non-crystalline In-Ga oxide of metal composition In:Ga = 1:2, Ga atom (neighbours O at 1.79, 1.83, 1.86 and 1.90 Å; nearest metal Ga at 2.92 Å; 2.4 Å from the defect) at interstitial H (charge +1; as a hydroxyl; nearest metals Ga at 2.4 Å, Ga at 2.4 Å, Ga at 3.0 Å, Ga at 3.1 Å and In at 3.4 Å)
functional: HSE06 on r²SCAN geometries
remark: such values missed their lab check; a learned potential made the glass
gallium-71 quadrupolar coupling C_Q: -16.7 MHz
asymmetry ηQ of the quadrupole coupling tensor: 0.38

non-crystalline Ga-Zn oxide of metal composition Ga:Zn = 5:1, Ga atom (neighbours O at 1.86, 1.90 and 1.91 Å; H at 1.54 Å; nearest metal Zn at 3.09 Å; 1.54 Å from the defect) at interstitial H (charge -1; as H on metal; nearest metals Ga at 1.5 Å, Ga at 2.7 Å, Ga at 2.8 Å, Ga at 3.2 Å and Zn at 3.4 Å)
functional: LAK on r²SCAN geometries
remark: such values missed their lab check; a learned potential made the glass; usually not the lowest form at this charge
gallium-71 quadrupolar coupling C_Q: -27.7 MHz
asymmetry ηQ of the quadrupole coupling tensor: 0.47

a-InGaZnO (In:Ga:Zn = 1:1:2), Ga atom (bonded to 5 O; to 4 O without the defect; 3.52 Å from the defect) at an O vacancy with one H 4.8 Å away (charge -1; as H on metal; the missing O was bonded to 1 In and 2 Zn; the metals nearest to the vacant site are In at 1.4 Å, Zn at 2.0 Å, Zn at 2.5 Å, Zn at 3.1 Å and Zn at 3.3 Å)
functional: LAK on r²SCAN geometries
remark: such values missed their lab check; a learned potential made the glass; metals trap two of the electrons, and in HSE06 such forms are almost never as stable as charge +1
gallium-71 quadrupolar coupling C_Q: -11.4 MHz

amorphous Ga2O3 (a-Ga2O3), Ga atom (bonded to 5 O; 3.96 Å from the defect) at interstitial H (charge -1; as a hydroxyl; nearest metals Ga at 2.3 Å, Ga at 2.3 Å, Ga at 2.4 Å, Ga at 2.5 Å and Ga at 2.9 Å)
functional: HSE06 on r²SCAN geometries
remark: such values missed their lab check; a learned potential made the glass; metals trap two of the electrons; includes a lasting rearrangement of the glass
gallium-71 quadrupolar coupling C_Q: -24.0 MHz

amorphous Ga-Zn oxide (Ga:Zn = 2:1), Ga atom (neighbours O at 1.83, 1.87 and 1.92 Å; H at 1.65 Å; nearest metal Ga at 3.09 Å; 1.62 Å from the defect) at an O vacancy holding one H (charge -1; as H on metal; the missing O was bonded to 2 Ga and 2 Zn; nearest metals Ga at 1.6 Å, Ga at 2.1 Å, Zn at 2.4 Å, Zn at 3.3 Å and Zn at 3.4 Å)
functional: r2SCAN
remark: such values missed their lab check; a learned potential made the glass; metals trap two of the electrons; includes a lasting rearrangement of the glass
gallium-71 quadrupolar coupling C_Q: 12.9 MHz
asymmetry ηQ of the quadrupole coupling tensor: 0.82

non-crystalline In-Ga oxide of metal composition In:Ga = 2:1, Ga atom (bonded to 5 O; 3.27 Å from the defect) at interstitial H (charge -1; as a hydroxyl; nearest metals Ga at 2.3 Å, Ga at 2.4 Å, In at 2.6 Å, In at 2.8 Å and Ga at 3.0 Å)
functional: r2SCAN
remark: such values missed their lab check; a learned potential made the glass; it may ionize in a larger cell; metals trap two of the electrons, and in HSE06 such forms are almost never as stable as charge +1; includes a lasting rearrangement of the glass; the sign means little, as η is near 1
gallium-71 quadrupolar coupling C_Q: 8.0 MHz
asymmetry ηQ of the quadrupole coupling tensor: 0.93

amorphous Ga-Zn oxide (Ga:Zn = 1:1), Ga atom (bonded to 4 O; 2.98 Å from the defect) at an O vacancy (charge +2; the missing O was bonded to 2 Ga and 1 Zn; nearest metals Zn at 1.8 Å, Ga at 2.0 Å, Ga at 2.4 Å, Ga at 3.0 Å and Zn at 3.2 Å)
functional: LAK on r²SCAN geometries
remark: such values missed their lab check; a learned potential made the glass
gallium-71 quadrupolar coupling C_Q: 16.9 MHz

non-crystalline In-Ga oxide of metal composition In:Ga = 1:5, Ga atom (bonded to 4 O; 3.74 Å from the defect) at an O vacancy holding two H (charge +2; as one H on metal and a hydroxyl; the missing O was bonded to 3 Ga; nearest metals Ga at 1.9 Å, Ga at 1.9 Å, Ga at 3.1 Å, Ga at 3.8 Å and Ga at 3.9 Å)
functional: r2SCAN
remark: such values missed their lab check; a learned potential made the glass
gallium-71 quadrupolar coupling C_Q: 32.0 MHz
asymmetry ηQ of the quadrupole coupling tensor: 0.55